Computed values

DFT-LDA run on GaBAl4N6 (#8) (remark: doubtful: it includes the strain energy of another functional's geometry) finished: mixing enthalpy with respect to Imm2 GaAl2N3 and Imm2 BAl2N3 = 22.52 meV per atom
AM05 run on NaLi2BiI6 (#146) finished: atomic volume = 36.0 Å3/atom